Calculated properties

NbVSb4 (Cm, #8) / HSE / near-Fermi-level density of states (DOS, window half-width ≈ 0.4 eV): 0.175 states/eV per atom
La2Ir3CuP4 (C222, #21) / GGA-PBEsol (remark: doubtful: it relaxed to a cell whose proportions differ from the given one's by over 8%) / near-Fermi-level density of states (DOS, window half-width ≈ 0.4 eV): 0.428 states/eV per atom
ordered BaLaSb0.75As0.25 (Amm2, #38) / HSEsol / near-Fermi-level density of states (DOS, window half-width ≈ 0.4 eV): 0.793 states/eV per atom / formation energy referenced to the I4/mmm phases of BaLaSb and BaLaAs: 5.610 meV/atom
ordered W0.8Mo0.2C (P-6m2, #187), O_C (site 1 of 3), with 20% oxygen / optB88-vdW / near-Fermi-level density of states (DOS, window half-width ≈ 0.4 eV): 0.199 states/eV per atom
ordered Mg0.5Zn0.5Sc2Ag (R-3m, #166) / r²SCAN / near-Fermi-level density of states (DOS, window half-width ≈ 0.4 eV): 0.876 states/eV per atom
Pt (Fm-3m, #225), Si_Pt, 1 of 27 replaced / r²SCAN / near-Fermi-level density of states (DOS, window half-width ≈ 0.4 eV): 1.278 states/eV per atom
WFeIr2 (P4/mmm), neutral W vacancy, 32-atom cell / OFR2 / near-Fermi-level density of states (DOS, window half-width ≈ 0.4 eV): 0.739 states/eV per atom / spin polarization near the Fermi level: -17.24 % / net spin magnetization integrated over the cell: 8.416 Bohr magnetons / largest local magnetic moment (spin contribution): 2.021 Bohr magnetons
LaRh6Si3Sb (P-6m2), Al substituting for Si, 1 in 9 / r²SCAN+SOC / near-Fermi-level density of states (DOS, window half-width ≈ 0.4 eV): 0.392 states/eV per atom
VGa3 (I4/mmm, #139) / r²SCAN / near-Fermi-level density of states (DOS, window half-width ≈ 0.4 eV): 0.237 states/eV per atom
MgRuIn2 (Cmcm, #63), Fe_Ru, 1 of 6 replaced / r²SCAN / near-Fermi-level density of states (DOS, window half-width ≈ 0.4 eV): 0.446 states/eV per atom / spin polarization near the Fermi level: 3.89 % / net spin magnetization integrated over the cell: 3.032 Bohr magnetons / largest local magnetic moment (spin contribution): 3.021 Bohr magnetons
V7WMo4Pd4 (I4mm) / GGA-PBEsol (remark: doubtful: the average over energy may be far from the value at the Fermi level itself, and can even change the other way) / near-Fermi-level density of states (DOS, window half-width ≈ 0.4 eV): 0.755 states/eV per atom
ordered Mg0.5Zn1.5MnSe3 (P-62m, #189) / LDA / near-Fermi-level density of states (DOS, window half-width ≈ 0.4 eV): 0.154 states/eV per atom / spin polarization near the Fermi level: 9.33 % / largest local magnetic moment (spin contribution): 4.190 Bohr magnetons
Nb8Al (Fmmm), Zr substituting for Nb (next to 2 Al and 12 Nb), 3.12% Zr / SG4 / near-Fermi-level density of states (DOS, window half-width ≈ 0.4 eV): 1.105 states/eV per atom
RuIr (Cm, #8), Au_Ru (site 5 of 5), 1 of 15 replaced / MS0 / near-Fermi-level density of states (DOS, window half-width ≈ 0.4 eV): 0.927 states/eV per atom
NiAs-type ScTe, W_Sc, with 12.5% tungsten / HSE / near-Fermi-level density of states (DOS, window half-width ≈ 0.4 eV): 0.503 states/eV per atom
Y6VO12 (R-3, #148), neutral Vac_O (next to 4 Y), 38 atoms/cell / GGA-PBEsol / near-Fermi-level density of states (DOS, window half-width ≈ 0.4 eV): 0.001 states/eV per atom / largest local magnetic moment (spin contribution): 0.000 Bohr magnetons
Ta7Mo (P2/m), Nb substituting for Ta (site 2 of 4), 1 in 28 / rev-vdW-DF2 / near-Fermi-level density of states (DOS, window half-width ≈ 0.4 eV): 1.232 states/eV per atom
ordered Sr2InAu3Sn0.5Ge3.5 (I-42m, #121) / HSE / near-Fermi-level density of states (DOS, window half-width ≈ 0.4 eV): 0.236 states/eV per atom / formation energy referenced to the P-4m2 phases of Sr2InAu3Sn4 and Sr2InAu3Ge4: -1.280 meV/atom
La2PdCu3Al4 (C222, #21), Fe_Cu (4-fold site), 1 of 9 replaced / r²SCAN / near-Fermi-level density of states (DOS, window half-width ≈ 0.4 eV): 0.633 states/eV per atom / spin polarization near the Fermi level: -3.98 % / net spin magnetization integrated over the cell: 1.313 Bohr magnetons / largest local magnetic moment (spin contribution): 2.308 Bohr magnetons
ScPd2Zn3 (P6/mmm, #191), In_Zn, 1 of 18 replaced / r²SCAN / near-Fermi-level density of states (DOS, window half-width ≈ 0.4 eV): 0.519 states/eV per atom
Pt8PdAl2 (P-1), neutral Pt vacancy (site 4 of 4), 33-atom cell / SOGGA / near-Fermi-level density of states (DOS, window half-width ≈ 0.4 eV): 0.743 states/eV per atom
WP2 (Cmc21, #36) / AM05 / near-Fermi-level density of states (DOS, window half-width ≈ 0.4 eV): 0.188 states/eV per atom
HfAlC2 (P4/mmm), Zn substituting for Al, 1 in 8 / r²SCAN+SOC / near-Fermi-level density of states (DOS, window half-width ≈ 0.4 eV): 0.494 states/eV per atom
Ir4RhCu2 (Immm, #71) / LDA / near-Fermi-level density of states (DOS, window half-width ≈ 0.4 eV): 1.035 states/eV per atom